Calculations on a defect pair of nitrogen on the oxygen site and aluminum on the yttrium site in bixbyite Y₂O₃ (defect charge +3, Y site with CN = 6, host d(Y–O) = 2.25–2.33 Å) with r²SCAN (remark: such values missed their lab check, which had only other elements) yield an initial-state Y 3d binding-energy shift from the perfect crystal (one atom 3.0 Å from the defect's centre) of 1.01 eV, an initial-state Y 3d binding-energy shift from the perfect crystal (one atom 3.4 Å from the defect's centre) of 0.95 eV, an initial-state Y 3d binding-energy shift from the perfect crystal (one atom 3.6 Å from the defect's centre) of 0.89 eV, an initial-state Y 3d binding-energy shift from the perfect crystal (one atom 3.7 Å from the defect's centre, the lower in value of 2 sorts there) of 0.82 eV, an initial-state Y 3d binding-energy shift from the perfect crystal (one atom 3.7 Å from the defect's centre, the higher in value of 2 sorts there) of 1.03 eV and an initial-state Y 3d binding-energy shift from the perfect crystal (one atom 4.3 Å from the defect's centre) of 0.80 eV.